Simulation summary

bare a-HfO₂, reaction Hf(NMe2)4 → Hf(NMe2)3* + NMe2* (Hf(NMe2)4 = tetrakis(dimethylamido)hafnium) at a full inhibitor layer of aniline (bound by aniline → C6H6N* + H*; 1.7 per nm²), less one molecule per cell,, 1.19 nm² supercell; rev-vdW-DF2//r2SCAN+rVV10 (remark: not checked against measurements; one patch of a glass that a learned potential made; other bonds change too; the reference layer relaxed to a lower form); reaction energy (from the separated reactants to the adsorbed products) -3.49 eV
pristine TiN(100), reaction C5H9O2* → C5H9O* + O* at a full inhibitor layer of pivalic acid (bound by tBuCOOH → C5H9O2* + ½ H2; 3.9 per nm²), 1.78 nm² supercell; rev-vdW-DF2//r2SCAN+rVV10 (remark: r2SCAN+rVV10 missed its lab check on layers' densities and losses; the products may lie far above their lowest places); reaction energy (to the adsorbed products) 1.93 eV
amorphous SiO₂ with 4.1 OH per 100 Å² of surface, reaction [C7H5O2]* + HfCl4 → Cl* + [C7H5O2]HfCl3 at a full inhibitor layer of benzoic acid (bound by PhCOOH + OH* → C7H5O2* + H2O; 3.4 per nm²), less one molecule per cell,, 1.45 nm² supercell; r2SCAN+rVV10 (remark: not checked against measurements; one patch of a glass that a learned potential made; the slab has a lower form); reaction energy (from the separated reactants to the separated products) 0.46 eV
bare W(110), reaction C6H18NSi2* → CH2* + C5H16NSi2* at a full inhibitor layer of hexamethyldisilazane (bound by SiMe3(NHSiMe3) → Si2C6H18N* + ½ H2; 2.0 per nm²), 1.48 nm² cell; rev-vdW-DF2//r2SCAN+rVV10 (remark: r2SCAN+rVV10 missed its lab check on layers' densities and losses; some of the layer's molecules broke further as it was packed; the products may lie far above their lowest places); reaction energy (to the adsorbed products) -0.14 eV